First-principles data

compound; space group; system; functional; remark; result
monoclinic HfO₂; -; H–In defect pair (Hᵢ–In_Hf), energetically preferred configuration in each charge state; HSE06; "the pair may not be bound; not checked against measurements"; "relaxation volume (charge -2, Fermi level at the valence band top) 7.6 Å³; relaxation volume (charge -2, Fermi level at the conduction band bottom) 7.5 Å³; slope of the formation energy with tensile biaxial strain in the (001) plane (charge -2, Fermi level at the valence band top) -180 meV/%; slope of the formation energy with tensile strain under uniaxial stress along [100] (charge -2, Fermi level at the valence band top) -152 meV/%"
α-BeO; -; vacancy–F defect pair (V_Be–F_O), energetically preferred configuration in each charge state; DD-r2SCAN; not checked against measurements; "relaxation volume (charge 0) 2.9 Å³; slope of the formation energy with tensile biaxial strain in the (001) plane (charge 0) -58 meV/%; slope of the formation energy with tensile strain under uniaxial stress along [100] (charge 0, minimum over orientations) -38 meV/%; slope of the formation energy with tensile strain under uniaxial stress along [100] (charge 0, maximum over orientations) -7 meV/%"
monoclinic Ga₂O₃; -; Fe–F defect pair (Fe_Ga–F_O), energetically preferred configuration in each charge state; DD-r2SCAN; "the pair may not be bound; not checked against measurements"; "relaxation volume (charge +2, Fermi level at the valence band top) 0.9 Å³; relaxation volume (charge +2, Fermi level at the conduction band bottom) 15.3 Å³"
GaN; -; Ga–Cd defect pair (Gaᵢ–Cd_Ga), energetically preferred configuration in each charge state; HSE06; not checked against measurements; "relaxation volume (charge +2, Fermi level at the valence band top) 21.3 Å³; relaxation volume (charge +2, Fermi level at the conduction band bottom) 33.5 Å³; slope of the formation energy with tensile biaxial strain in the (001) plane (charge +2, Fermi level at the valence band top) -377 meV/%; slope of the formation energy with tensile strain under uniaxial stress along [100] (charge +2, Fermi level at the valence band top, minimum over orientations) -135 meV/%; slope of the formation energy with tensile strain under uniaxial stress along [100] (charge +2, Fermi level at the valence band top, maximum over orientations) -115 meV/%"
baddeleyite (ZrO₂); -; Sc–N defect pair (Sc_Zr–N_O), energetically preferred configuration in each charge state; DD-r2SCAN; "the pair may not be bound; not checked against measurements"; "relaxation volume (charge -2, Fermi level at the valence band top) 5.3 Å³; relaxation volume (charge -2, Fermi level at the conduction band bottom) 4.7 Å³; slope of the formation energy with tensile biaxial strain in the (001) plane (charge -2, Fermi level at the valence band top) -99 meV/%; slope of the formation energy with tensile strain under uniaxial stress along [100] (charge -2, Fermi level at the valence band top) -110 meV/%"
TiAl; P4/mmm, no. 123; He at a vacancy trap on the Ti sublattice, helium with 4 Ti and 8 Al in its coordination shell; r2SCAN; "run without spin, though r2SCAN would give the crystal moments; rough, from a coarse k-mesh"; relaxation volume -0.2 Å³
alpha-Al₂O₃; -; vacancy–C defect pair (V_Al–C_Al), energetically preferred configuration in each charge state; HSE06; not checked against measurements; "relaxation volume (charge -2, Fermi level at the valence band top) 6.5 Å³; relaxation volume (charge -2, Fermi level at the conduction band bottom) -10.0 Å³; slope of the formation energy with tensile biaxial strain in the (001) plane (charge -2, Fermi level at the valence band top) -178 meV/%; slope of the formation energy with tensile strain under uniaxial stress along [100] (charge -2, Fermi level at the valence band top) -63 meV/%"
Si2N2O; Cmc21; F on O's site next to F on O's site, in its lowest form at each charge; r2SCAN; "the pair may not be bound; not checked against measurements"; "relaxation volume (charge +2, Fermi level at the valence band top) -2.5 Å³; relaxation volume (charge +2, Fermi level at the conduction band bottom) 18.8 Å³; slope of the formation energy with tensile biaxial strain in the (001) plane (charge +2, Fermi level at the valence band top) 74 meV/%; slope of the formation energy with tensile strain under uniaxial stress along [100] (charge +2, Fermi level at the valence band top) 101 meV/%"
Si; -; Ni–Se defect pair (Niᵢ–Se_Si), energetically preferred configuration in each charge state; DD-r2SCAN; -; "relaxation volume (charge +2, Fermi level at the valence band top) 10.7 Å³; relaxation volume (charge +2, Fermi level at the conduction band bottom) 5.3 Å³; slope of the formation energy with tensile biaxial strain in the (001) plane (charge +2, Fermi level at the valence band top, minimum over orientations) -95 meV/%; slope of the formation energy with tensile biaxial strain in the (001) plane (charge +2, Fermi level at the valence band top, maximum over orientations) -62 meV/%; slope of the formation energy with tensile strain under uniaxial stress along [110] (charge +2, Fermi level at the valence band top, minimum over orientations) -56 meV/%; slope of the formation energy with tensile strain under uniaxial stress along [110] (charge +2, Fermi level at the valence band top, maximum over orientations) -19 meV/%"
ZnSe; -; vacancy–Li defect pair (V_Se–Li_Zn), energetically preferred configuration in each charge state; DD-r2SCAN; not checked against measurements; "relaxation volume (charge -1, Fermi level at the valence band top) -18.7 Å³; relaxation volume (charge -1, Fermi level at the conduction band bottom) -29.9 Å³; slope of the formation energy with tensile biaxial strain in the (001) plane (charge -1, Fermi level at the valence band top, minimum over orientations) 47 meV/%; slope of the formation energy with tensile biaxial strain in the (001) plane (charge -1, Fermi level at the valence band top, maximum over orientations) 100 meV/%; slope of the formation energy with tensile strain under uniaxial stress along [110] (charge -1, Fermi level at the valence band top, minimum over orientations) 19 meV/%; slope of the formation energy with tensile strain under uniaxial stress along [110] (charge -1, Fermi level at the valence band top, maximum over orientations) 82 meV/%"
ZnTe; -; Zn-site Bi, energetically preferred configuration in each charge state; HSE06; not checked against measurements; "relaxation volume (charge -1, Fermi level at the valence band top) 29.9 Å³; relaxation volume (charge -1, Fermi level at the conduction band bottom) 12.4 Å³; slope of the formation energy with tensile biaxial strain in the (001) plane (charge -1, Fermi level at the valence band top, minimum over orientations) -91 meV/%; slope of the formation energy with tensile biaxial strain in the (001) plane (charge -1, Fermi level at the valence band top, maximum over orientations) -64 meV/%; slope of the formation energy with tensile strain under uniaxial stress along [110] (charge -1, Fermi level at the valence band top, minimum over orientations) -49 meV/%; slope of the formation energy with tensile strain under uniaxial stress along [110] (charge -1, Fermi level at the valence band top, maximum over orientations) -29 meV/%"
zinc-blende InP; F-43m; Nb on In's site, in its lowest form at each charge; HSE06; -; "relaxation volume (charge +2, Fermi level at the valence band top) 0.6 Å³; relaxation volume (charge +2, Fermi level at the conduction band bottom) 28.9 Å³; slope of the formation energy with tensile biaxial strain in the (001) plane (charge +2, Fermi level at the valence band top) -2 meV/%; slope of the formation energy with tensile strain under uniaxial stress along [110] (charge +2, Fermi level at the valence band top) -1 meV/%"